{"formula": "Cd2Al2S2Se3", "sg": "P-3m1", "xc": "PET-OMAD-S (machine-learned potential)", "remark": "doubtful: it includes the strain energy of another functional's geometry", "heat of formation [eV atom⁻¹]": -0.72}